First-principles data

## Co2(AsO4)Cl (I41/amd, #141)
r2SCAN+U results
calculated Eg: 3.0 eV

## hauerite (manganese disulphide)
r2SCAN+rVV10 results
splitting between majority- and minority-spin CBMs: 0.00 eV

## YMn2B2 (I4/mmm, #139)
r2SCAN meta-GGA results
formation enthalpy: -0.4 eV/atom

## NaAuSn (Pnma, #62)
DFT (PBE) results
magnetization M: 0.0 μB per atom